Calculated properties

rev-vdW-DF2 run on hydroxylated monoclinic ZrO2(-111) slab carrying 4.5 bridging OH groups per square nanometer, band of the bend of OH bonded to Hf and Zr (mixed with the bend of OH bonded to Hf and two Zr; the highest in wavenumber of 3 such; one mode per cell) at the reacting site after the step O-HfCl3* + H2O → O-HfCl2(OH)* + HCl (earlier: HfCl4 binds at O-H and loses Cl as HCl), simulation cell of 1.3 nm² (remark: not checked against measurements; the product may have lower forms) finished: absolute IR intensity A per cell (E-field perpendicular to the surface) = 8.3 km/mol
HSE06 run on AlN, germanium-on-aluminum substitution complexed with a nitrogen interstitial (Ge(Al)–N(i)), charge +1, spin 1/2, about Cs symmetry, nucleus: Ge with 4 N at 1.83 to 1.86 Å, part of the defect, 1.83 Å from the atom with the most spin finished: ⁷³Ge NQCC (eQV_zz/h) = -20.3 MHz, electric field gradient asymmetry parameter = 0.54, Voronoi atomic spin population ρ = -0.005 electrons, local s-channel spin population (PAW-sphere projection) = -0.004 electrons, integrated p spin density inside the atomic PAW sphere = -0.010 electrons, d-projected spin magnetization within the atom's PAW sphere = 0.005 electrons
r2SCAN on HSE06 geometries run on cubic diamond (C), substitutional zinc atom (ZnC), charge -1, spin 1/2, about C3v symmetry, nucleus: C with 3 C at 1.49 Å and 1 Zn at 1.85 Å, with the most spin (remark: in a test radical the isotropic part was over 25% off the all-electron value) finished: carbon-13 contact hyperfine coupling = 102 MHz, dipolar part of the ¹³C hyperfine interaction, (A∥ − A_iso)/2 = 51.4 MHz
r2SCAN on r2SCAN+rVV10 geometries run on hydrogenated amorphous silicon carbide (SiC:H) with 42% H (modelled as Si40C44H60), reaction Si-CH3 + CH3OH → Si-OCH3 + CH4 of one molecule with one Si-CH3 bond, at one 1.86 Å bond picked as typical, with the attacked Si bonded to 4 C, and the leaving C to 3 H and 1 Si at angles of 107°, 113° and 114° to the bond (remark: not checked against measurements; the glass is a bond-switching model) finished: energy of the unreacted molecule adjacent to the bond vs. the isolated molecule and guest-free glass = 0.63 eV
PBEsol run on 2×1-reconstructed (100) face of silicon with each row consisting of identically oriented OH–Si–Si–H dimers, band of the Si-O stretch of O bonded to Mo and Si (mixed with the symmetric Mo-O stretch of O bonded to Mo and Si; the higher in wavenumber of 2 such; one mode per cell) at the reacting site after the step O-H* + O-MoO2Cl* → (O)2MoO2* + HCl (earlier: MoO2Cl2 binds at O-H and loses Cl as HCl), simulation cell of 1.2 nm² (remark: the product may have lower forms) finished: average length of the stretching bonds = 1.698 angstrom
PBEsol ΔSCF on r2SCAN geometries run on amorphous Ta2O5 capacitor with TiN(001) electrodes and 5.2 excess O atoms per nm², added C atom (bonded to 1 N at 1.39 Å and 4 Ti at 2.15 to 2.25 Å; in the electrode's outer plane) at C on O's site (in the electrode's outer plane) in a stack (remark: atoms' shifts narrowly missed their lab check; one small model of the interface; includes a wider rearrangement of the stack; atoms move off their sites; the oxide's binding energies are probably too high) finished: C 1s core-electron binding energy (CEBE) from the Fermi level, with one-line calibration to experiment = 283.81 eV
HSE06 run on amorphous SiO2 on amorphous InGaZnO4, In atom (bonded to 5 O at 2.01 to 2.15 Å; 3.8 Å from the defect's centre; 4.8 Å into the amorphous InGaZnO4 from the interface) at interstitial O (charge 0; 3.2 Å into the amorphous InGaZnO4 from the interface) in a stack (remark: one small model of the interface; includes a wider rearrangement of the stack) finished: ground-state intrinsic atomic orbital (IAO) charge on the indium atom = 1.17 e
r2SCAN run on InGaZnO4 in a low-density amorphous state at 5.24 g/cm³, O atom (bonded to 3 In and 1 Zn; to 2 In and 2 Zn without the defect; 2.54 Å from the defect) at an O vacancy with one H 4.2 Å away (charge -1; as H on metal; the missing O was bonded to 2 In and 1 Zn; the metals nearest to the vacant site are In at 1.6 Å, In at 1.8 Å, Zn at 2.2 Å, Zn at 2.6 Å and In at 3.4 Å) (remark: such values missed their lab check; a learned potential made the glass; metals trap two of the electrons, and in HSE06 such forms are almost never as stable as charge +1) finished: ¹⁷O QCC (C_Q) = 1.87 MHz, quadrupolar asymmetry parameter ηQ = 0.58
HISS run on interstitial H defect near the a-Al2O3/β-Ga2O3 interface with (-201) orientation, depth of 4.7 Å in amorphous Al2O3 from interface 1, 1 O neighbor(s) in charge state +1, 2 Al neighbor(s) in charge state -1 (remark: one site in one model; its depth differs with its charge; the same calculation in HSE06 missed its lab check) finished: effective correlation energy U (negative for negative-U behavior), charge state 0 = -3.46 eV
G0W0@ωB97X-D3(BJ)//ωB97X-D3(BJ) run on gaseous FeMe, name: methyliron (remark: not checked against measurements) finished: negative of the energy of occupied level 1 relative to vacuum, counted from the highest, degenerate levels grouped = 6.6 eV, negative of the energy of occupied level 2 relative to vacuum, counted from the highest, degenerate levels grouped = 7.5 eV, negative of the energy of occupied level 3 relative to vacuum, counted from the highest, degenerate levels grouped = 8.5 eV, negative of the energy of occupied level 4 relative to vacuum, counted from the highest, degenerate levels grouped = 9.8 eV, negative of the energy of occupied level 5 relative to vacuum, counted from the highest, degenerate levels grouped = 9.8 eV, negative of the energy of occupied level 6 relative to vacuum, counted from the highest, degenerate levels grouped = 10.7 eV
rev-vdW-DF2 run on subsurface interstitial O under the Si-terminated MnP-type RhSi(011) surface, axes b < a < c, the most weakly bound atom of an adsorbed layer of 5.1 O atoms/nm² (4 per cell), with the others left on the surface, most stable site up to 2.15 Å deep finished: lowest of the three O normal-mode frequencies in a rigid host = 243 1/cm, O vib. freq. (fixed host, 2nd highest of 3 modes) = 424 1/cm, vibrational wavenumber of O in the frozen host (highest of its three modes) = 597 1/cm
r2SCAN+rVV10 run on β-Si3N4(0001) with 6.0 NH2 and 6.0 NH per nm², etch step (*N)2(*NH)SiH + HCl(g) → (*N)2(*NH)SiCl + H2(g) (HCl replacing H), 1.50 nm² cell (remark: this method missed its lab check on barriers; a higher saddle may lie on the way; a proton is already shared or passed in the adsorbed state) finished: barrier height ΔE‡ above the adsorbed pre-reaction complex = 1.93 eV